Simulation summary

Task: estimate the SCAN result for TaNb3Ru4 (Imm2, #44) (remark: doubtful: it includes the strain energy of another functional's geometry).
Answer: formation energy from the elements -0.3 eV/atom

Q: What does r2SCAN+SOC give for Cu2STe (R3m, #160) (remark: doubtful: it includes the strain energy of another functional's geometry)?
A: The formation energy from the elements is -0.2 eV/atom.

Task: estimate the optPBE-vdW result for Ag2HgGeTe4 (I-42m, #121).
Answer: formation energy from the elements -0.1 eV/atom

Task: estimate the rVV10 result for Co2WSi6 (C222, #21) (remark: doubtful: it includes the strain energy of another functional's geometry).
Answer: formation energy from the elements 0.1 eV/atom

Task: estimate the rMS-RPBEl result for HfIrAuIn (F-43m).
Answer: formation energy from the elements -0.5 eV/atom

Task: estimate the r2SCAN result for Cu3Al2NiO6 (C2/m, #12).
Answer: formation energy from the elements -1.8 eV/atom

Task: estimate the r2SCAN+D3(BJ) result for Ga4SeS5 (Cm, #8).
Answer: formation energy from the elements -0.8 eV/atom

Task: estimate the PBEsol result for Rb2ScInBr6 (R-3).
Answer: formation energy from the elements -1.7 eV/atom

Q: What does HSE06 give for Pd2AgCu3 (P4/mmm)?
A: The formation energy from the elements is -0.2 eV/atom.

Task: estimate the LDA result for Sn7STe6 (R-3m).
Answer: formation energy from the elements -0.3 eV/atom

Task: estimate the r2SCAN result for NaLi2Au3C6 (R32).
Answer: formation energy from the elements 0.1 eV/atom

Q: What does r2SCAN give for Sc2InGaN4 (P4mm, #99)?
A: The formation energy from the elements is -1.1 eV/atom.